First-principles data

formula, symmetry, case, method, remark, result
transition state of the gas-phase reaction Hf(N(CH3)2)3Cp + HOSiH2OSiH2OH → Hf(OSiH2OSiH2OH)(N(CH3)2)2Cp + HN(CH3)2, -, singlet path; path: direct proton transfer from the second OH; second reactant: a molecular model of a pair of neighbouring silanols; surface modeled: silica, ωB97X-D3(BJ), -, modulus of the imaginary frequency ω‡ 45 cm⁻¹; length of the extra hafnium-oxygen bond connecting the two reaction partners 3.01 angstrom; order of the additional hafnium-oxygen bond between the two reacting species from Mayer analysis 0.23; sum of Hirshfeld charges on the atoms of the first reactant 0.22 e
OCHCH2CO adsorbed on Ir(100), -, -, rev-vdW-DF2, -, net charge of the adsorbed species by Bader analysis -0.65 e; ΔΦ upon adsorption (1 adsorbate per 1.19 nm²) -0.44 eV; top harmonic vibrational frequency of the adsorbed species 3005 cm⁻¹
Cu-for-Si substitution at the CSL interface of tetragonal WSi2(110) and WC-type TaN(0001) (Ta-terminated), -, "A = 0.71 nm² per solute, coincidence lattice of 4:9 surface meshes, azimuthal rotation 0.2°, TaN strained by 3.1% and 2.3%", r2SCAN meta-GGA, "not checked against measurements; an idealized interface, with no sites tried inside the TaN; the host has moments that may be an artifact; the conductor would break within itself first", "free-surface segregation energy E_seg^FS (solute on the TaN fracture surface, referenced to a substitutional site in bulk WSi2, negative if bound) 0.15 eV"
HF attack on SiF3-CH2CH2SiH3 (a cluster representing SiC or SiCO) in water leading to Si–C cleavage, -, "3 additional explicit H₂O, etchant at 1 mol L⁻¹, associative reaction path", ωB97M-V/SMD//B3LYP-D4, this method missed its lab check, "relative electronic energy of the pre-reactive complex (separated reactants set to zero) -20.2 kJ/mol; ΔEel(separated reactants → TS1, Si–F formation + 2 H transfers) -13.4 kJ/mol; electronic energy of the adduct intermediate relative to the separated reactants -36.9 kJ/mol; electronic energy of the second transition state relative to the separated reactants (Si-O forms, Si-C breaks and 2 H transfers) 86.2 kJ/mol; E_elec(PC) rel. to isolated reactants -131.6 kJ/mol"
aqueous hydrolysis of the silicon model compound Si(OH)3-SiH2F at the Si-Si bond, -, "neat H₂O, associative path, 3 added explicit H₂O", LC-ωPBE-D3(BJ)/SMD//B3LYP-D4, this method missed its lab check, Gibbs free energy change from the separated reactants to the product complex at 25 °C -92.8 kJ/mol
amorphous Ga-Zn-O with Ga:Zn = 5:1, -, O atom (of those within 4 Å) whose 1s level changes most at an O vacancy (charge 0), r2SCAN with a full core hole, such values missed their lab check; a learned potential made the glass; some sites include a lasting rearrangement of the glass, "site-averaged O K-edge XANES onset energy (7 sites with 3 Ga nearest neighbors, 0.25 Mb cross-section criterion, 1 eV broadening, energy scale aligned with the measured ZnO peak) 532.58 eV; O K-edge absorption onset averaged over the 3 sites bonded to 3 Ga and 1 Zn (0.25 Mb threshold, 1 eV broadening, calibrated to the measured ZnO peak) 532.50 eV; 32-site mean of the normalised first moment M1/M0 of the O K-edge XAS (528–548 eV integration window, 1 eV broadening, calibrated against the measured ZnO peak) 538.74 eV; normalized first moment of the O K-edge XAS over 528–548 eV (1 eV broadening, energy axis aligned to the experimental ZnO peak, lowest of 32 sites) 538.23 eV; O K-edge XANES centroid energy (max. of 32 sites, range 528–548 eV, broadening 1 eV, calibrated to the expt. ZnO peak) 539.20 eV; dispersion (1 s.d.) of oxygen K-edge X-ray absorption centroids across 32 sites 0.25 eV"
amorphous In-Ga-O with In:Ga = 2:1, -, "O atom (bonded to 2 In and 2 Ga; 2.54 Å from the defect) at an O vacancy holding one H (charge -1; as H on metal; the missing O was bonded to 2 In and 2 Ga; nearest metals In at 1.6 Å, In at 2.0 Å, Ga at 2.2 Å, Ga at 3.0 Å and Ga at 3.3 Å)", LAK on r2SCAN geometries, "such values missed their lab check; a learned potential made the glass; it may ionize in a larger cell; metals trap two of the electrons, and in HSE06 such forms are almost never as stable as charge +1; includes a lasting rearrangement of the glass", ¹⁷O QCC (C_Q) 1.19 MHz
ferroelectric orthorhombic HfO2, -, "missing O atom paired with Ti replacing Hf, charge -1, spin 1/2, on the O site with 4 Hf at a mean 2.18 Å, about C1 symmetry, nucleus: O with 2 Hf at 2.00 to 2.07 Å and 1 Ti at 2.13 Å, 2.13 Å from the atom with the most spin", PBEsol on HSE06 geometries, the electron may be partly the host's own, ¹⁷O Fermi contact term -0.65 MHz; electron–nuclear dipolar coupling constant T for ¹⁷O (A∥ = A_iso + 2T) -2.87 MHz; oxygen-17 quadrupole coupling constant (QCC) 1.63 MHz; net unpaired spin inside the atomic Voronoi polyhedron 0.032 electrons
gas-phase ligand-exchange reaction GaHF2 + SiH4 → GaH2F + SiH3F, -, -, ωB97M-V//ωB97X-D3(BJ), not checked against measurements, 298 K activation enthalpy for the singlet channel measured from the separated-reactant asymptote 20.1 kJ/mol
monoclinic Ga2O3, -, "H in an interstitial position paired with Fe replacing Ga, lowest-energy structure taken separately for each charge", DD-r2SCAN, not checked against measurements, (+1/0) charge transition level above the VBM 3.90 eV; pressure coefficient of the (+1/0) transition level relative to the valence band maximum 12 meV/GPa; ∂(E_CBM − ε(+1/0))/∂P 33 meV/GPa
β-Si3N4(0001) with surface densities of 6.0 nm⁻² for NH2 and 6.0 nm⁻² for NH, -, "band of the wag of NH2 bonded to Hf and Si (mixed with the twist of NH2 bonded to Hf and Si; the highest in wavenumber of 4 such; one mode per cell) at the reacting site after the step N-H* + HfI4 → N-HfI3* + HI, in-plane cell area of 1.5 nm²", DFT (PBEsol), such values missed their lab check in r2SCAN+rVV10; the product may have lower forms, ν̃_harm 1057 cm⁻¹
HfO2 (polar orthorhombic Pca2₁) doped with Y on 12.5% of the cation sublattice and charge-balanced by vacancies on 3.12% of O sites, -, "(001)-oriented film, ε = -2% (biaxial), one Hf28Y4O62 special quasirandom structure, monodomain, x1 along the long cell axis, x3 along P referenced to fluorite", DFT (PBEsol), not checked against measurements, "piezoelectric strain coefficient d33,f of a clamped thin film, normal to the film plane -0.66 pm/V"
zinc-blende AlP, F-43m, Cu on Al's site, DD-RSH-CAM, less sure for a partly filled d or f shell; this method missed its lab check, (0/-1) charge transition level above the VBM 0.63 eV; (0/-1) charge transition level below the CBM 1.86 eV; (-1/-2) charge transition level above the VBM 1.96 eV; (-1/-2) charge transition level below the CBM 0.53 eV
a-In–Ga–Zn–O with cation ratio In:Ga:Zn = 2:1:1, -, "O atom (bonded to 1 Ga and 3 Zn; 2.64 Å from the defect) at an O vacancy with one H 2.1 Å away (charge -1; as H on metal; the missing O was bonded to 2 Ga and 1 Zn; the metals nearest to the vacant site are Ga at 1.6 Å, Zn at 1.9 Å, Ga at 1.9 Å, Ga at 2.7 Å and Zn at 3.4 Å)", LAK on r2SCAN geometries, "such values missed their lab check; a learned potential made the glass; it may ionize in a larger cell; metals trap two of the electrons, and in HSE06 such forms are almost never as stable as charge +1", ¹⁷O QCC (C_Q) -2.40 MHz
"freestanding Hf0.5Zr0.5O2 membrane with (110) faces and 4 cation layers, derived from the centrosymmetric Pbcn polymorph", -, "indices defined for lattice constants 5.0, 5.7, 5.2 Å, hafnium and zirconium occupying alternate planes, double-sided adsorption with 3 H2O per side in a 39 Å² cell", LDA on r2SCAN+rVV10 geometries, the same calculation in r2SCAN+rVV10 missed its lab check; it may have no barrier to the lower form; only metastable, "surface energy per unit area (mean of both faces, relative to the crystal and free H2O at 0 K) -0.61 J m⁻²; reaction energy per H2O taken up by the bare film (negative if exothermic) -1.777 eV"
"Al(acac)(CH3)2 → Al(CH3)2 + acac, all adsorbed on Mo(111)", -, acac: acetylacetonate, harmonic transition-state theory on rev-vdW-DF2, this method missed its lab check on barriers, "log10 of the forward rate coefficient in s⁻¹ at 200 °C 6.8; log10 of the forward rate coefficient in s⁻¹ at 300 °C 7.9; log10 of the forward rate coefficient in s⁻¹ at 400 °C 8.6; log10(k_rev/s⁻¹) at 300 °C, per site at unit coverages 7.3"
ruthenium atom replacing selenium in a free-standing 2H-MoSe2 monolayer, -, -, rev-vdW-DF2, not checked against measurements, neutral formation energy from hcp Ru and solid Se 4.73 eV
monoclinic ZrO2, -, "Pb replacing Zr, spin magnetic moments of 1 and 0 μB in charge states -1 and -2, respectively", DD-r2SCAN, one charge is never the lowest (negative U); such values missed their lab check, "PL FWHM (0 K, electron capture, initial charge -1) 0.59 eV"
unfunctionalized (10-10) face of ZnO in the wurtzite structure, -, "F atom (in FN; bonded to N) of reacted NF3 (split into FN (on O) and 2 × F (on Zn)), surface coverage 0.75 nm⁻²", r2SCAN ΔSCF on r2SCAN+rVV10 geometries, "not checked against measurements; other products may be lower; less sure, as electrons probably drifted into a level that the hole pulls down", "F 1s binding energy minus that of F bonded to N in gaseous NF3 -4.20 eV; F 1s BE shift due to final-state effects, referenced to F bound to N in NF3 vapor -3.00 eV"
CuCl(110), -, "ligand transfer Cl* + Hdmae → dmae* + HCl (dmae = 2-dimethylaminoethoxide), which hands dmae to a top Cu atom (originally bonded to 3 Cl), 1.60 nm² cell", r2SCAN+rVV10, "this method missed its lab check on barriers; a bond has opened before the start, over an unknown barrier; a lower path may exist; the saddle may be that of another motion; the whole slab distorted, so it may not be the real surface", "relative energy of the transition state, with the separated reactants as zero 0.60 eV; reverse barrier from the adsorbed products 0.12 eV"
substitutional Zn at the Ti site 0.8 Å below the Si/Ti-terminated TiSi(210) surface, -, lattice parameters b < c < a, RPBE on rescaled rev-vdW-DF2 geometries, the same calculation in rev-vdW-DF2 missed its lab check on pure metals, "E_sub (Zn replacing Ti, solid Zn and Ti as references) 1.98 eV; solute segregation energy (zero at the corresponding site 5.1 Å deep, negative where this site is more stable) -1.07 eV"
clean SnO2(110) (rutile), -, "reaction Sn(dmae)2* + Hdmae(g) → Sn(dmae)3* + H* (on O) (dmae = 2-dimethylaminoethoxide) at a top Sn atom (originally bonded to 5 O), surface area of 1.29 nm² per cell", HSE06-D3(BJ)//r2SCAN+rVV10, not checked against measurements; a state may be metastable; crowded by its periodic images; sensitive to the slab's thickness; the last uptake includes an O atom's return to its site, energy of reaction for ligand uptake -2.07 eV
hydroxylated (101) face of α-cristobalite SiO2 with 4.9 OH nm⁻² present as single silanols, -, "band of the Si-O stretch of O bonded to Hf and Si (one mode per cell) at the reacting site after the step O-H* + Hf(MeCp)2Me(OMe) → O-Hf(MeCp)2Me* + MeOH, in-plane cell area of 1.6 nm²", DFT (PBEsol), not checked against measurements; the product may have lower forms, IR intensity per cell with the field normal to the surface 300 km/mol
a-In–Ga–Zn–O with cation ratio In:Ga:Zn = 1:4:1, -, "O atom (bonded to 2 In and 1 Ga; 3.78 Å from the defect) at interstitial H (charge -1; as a hydroxyl; nearest metals Ga at 2.3 Å, Zn at 2.6 Å, Ga at 2.6 Å, In at 2.8 Å and Zn at 2.9 Å)", r2SCAN meta-GGA, "not checked against measurements; a learned potential made the glass; metals trap two of the electrons, and in HSE06 such forms are almost never as stable as charge +1; includes a lasting rearrangement of the glass; without the cell's charged background, about 0.2 eV higher per unit of positive charge; with the core hole its sign may differ", O 1s XPS binding energy shift (initial-state approximation) referenced to the mean of all O sites in the defect-free film -0.29 eV; initial-state chemical shift of the O 1s XPS binding energy from the same atom's defect-free value -0.16 eV
β-SiC, -, "Au replacing C, 1 × 10²⁰ cm⁻³ defects in the +2 charge state, 1 unpaired electron each, excluding scattering by free carriers", r2SCAN + T-matrix and Boltzmann transport, "this method missed its lab check on dopants that give free carriers; leaves out scattering by the defect's spin or reorientation; may not be converged in the phonon mesh; rough, as its electronic state depends on the k-points; its structure depends on the supercell's size", κ_lat at room temperature with the defects modeled as pure mass disorder 164 W/(m·K)
amorphous In-Zn oxide (In:Zn = 1:5), -, "O atom (bonded to 1 In and 3 Zn at 1.98 to 2.44 Å), defect-free, quenched sample 6", r2SCAN with semicore states, "such values missed their lab check; a learned potential made the glass; the sign means little, as η is near 1", ¹⁷O QCC (C_Q) 2.37 MHz
gas-phase ion-pair formation e⁻ + Nb(NtBu)Cl → NbCl⁻ + NtBu⁺ (rearranged) + e⁻, -, -, CCSD(T)//ωB97X-D3(BJ), not checked against measurements; some of this molecule's thresholds have a large triples correction; a ground state's spin is unsure, thermochemical threshold at 0 K 10.84 eV
bare Cu(100), -, "C atom (bonded to 3 H and Si; one of 3 alike) of intact adsorbed SiMe3(NMe2), coverage 0.99 per nm²", RPBE ΔSCF on r2SCAN+rVV10 geometries, "its lab check passed, but had no case like this; the hole is probably overscreened in this small cell", "EB(C 1s) (EF = 0, calibrated to one experimental line) 284.47 eV"
pristine Ru(0001), -, "C atom (bonded to H, 2 C and Mo, and to Ru of the surface; C-C 1.47 Å, C-Mo 2.41 Å, C-surface Ru 2.25 Å) of intact adsorbed Mo(C6H6)2, surface coverage 0.99 nm⁻²", PBEsol ΔSCF on r2SCAN+rVV10 geometries, "not checked against measurements; partly dissociated, with a bond stretched by over 18%; at best metastable, as a reacted form is lower", "core-level C 1s binding-energy shift (relative to C bonded to H, 2 C and Mo in gaseous Mo(C6H6)2, after adding the adsorbate-free surface's work function) -0.44 eV"
amorphous In-Zn-O with In:Zn = 1:3, -, H on metal at an O vacancy holding two H (charge +2), HSE06 on r2SCAN geometries, "such values missed their lab check, which had only other elements; a learned potential made the glass", "²H nuclear quadrupole coupling constant C_Q (mean absolute value, 7 sites) 0.049 MHz; unsigned quadrupolar coupling C_Q of the ²H nucleus, lowest value among 7 sites 0.039 MHz; ²H quadrupole coupling e²qQ/h (C_Q), largest magnitude among 7 sites 0.069 MHz; standard deviation (1σ) of the magnitude of the ²H quadrupolar coupling constant C_Q over 7 sites 0.010 MHz"
Ag, Fm-3m, "Cu on Ag's site at the 1/2⟨110⟩ edge dislocation, Burgers vector 1/2⟨110⟩, line along ⟨112⟩, glide plane (111), one defect per 9.9 Å of line", DFT (PBEsol), -, nearest-neighbor distance of Cu in the bulk 2.82 angstrom; Löwdin partial charge of Cu in bulk material 0.25 e
reaction CH* → C* + H* on Al-terminated Al3Ti(110) precovered with 10.7 C per nm², -, in-plane cell area 1.4 nm², optB88-vdW//rev-vdW-DF2, the same calculation in rev-vdW-DF2 missed its lab check on clean surfaces' barriers; the layer has a lower arrangement that the search missed; the surface itself rearranges; counts from the reactant's rearranged layer; may include a further rebuilding of the surface, "ETS(covered) − ETS(clean), both relative to the gas phase -0.16 eV"